Computed values

MgNiIr5CdB2 (space group P2/m), (301) surface, no spin by DFT-r2SCAN (remark: perhaps lowered by a distortion) -> surface energy 2.11 J/m²
Mg5Ta4O15 (space group P1), (101) face by DFT-r2SCAN -> surface energy 1.21 J/m²
PtIn (space group C2/m), (11-1) face by DFT-r2SCAN -> surface energy 1.07 J/m²
ordered GeTe0.2S1.8 (space group P-4), (001) face by DFT-r2SCAN -> surface energy 0.54 J/m²